Calculated properties

* MgK2ZnF6 [Fm-3m]: GAM formation energy -2.95 eV per atom
* ordered ZnIn0.5Ga1.5O4 [R-3m, no. 166]: PBEsol formation energy -1.76 eV per atom
* CdAl4Sb4Te [R3m]: mBEEF formation energy -0.33 eV per atom
* ordered LaRuGe0.5Si0.5 [P4mm, no. 99]: MS-PBEl formation energy -0.76 eV per atom
* Pd2AgSn [P4/mmm, no. 123]: LDA formation energy -0.33 eV per atom
* ScSbS2 [C2/c, no. 15]: SevenNet-0 (machine-learned potential) formation energy -1.22 eV per atom
* VNbP2 [Pmc21, no. 26]: PBEsol formation energy -0.91 eV per atom
* PtGaAgZn [P4mm, no. 99]: PBEsol formation energy -0.15 eV per atom
* LaPdIrGe2 [I-4m2]: N12 formation energy -0.85 eV per atom
* ordered Hg0.125Zn0.875S0.75Te0.25 [P3m1, no. 156]: r2SCAN formation energy -0.73 eV per atom
* TaIrCo4 [F-43m]: TM formation energy -0.20 eV per atom
* LaZn5P [P4/mmm]: r2SCAN+SOC formation energy 0.02 eV per atom